Calculated properties

When CoFe2 (space group Fmmm) (-2% biaxial strain in the (001) plane) is calculated with DFT-PBEsol, the density of states within about 0.2 eV of the Fermi energy is 0.750 states/eV per atom, the ⟨v_F⟩ is 3.678 10⁵ m/s, the spin polarization near the Fermi level is -34.73 % and the max. atomic spin moment m_s is 2.478 μ_B.

We ran WC on Zn3PBi (space group Pmm2, no. 25) (biaxially strained by +0.8% in the (001) plane) and found that its density of states within about 0.2 eV of the Fermi energy is 0.234 states/eV per atom, its strain energy is 0.073 meV per atom and its average in-plane stress (tensile positive) is 0.223 GPa.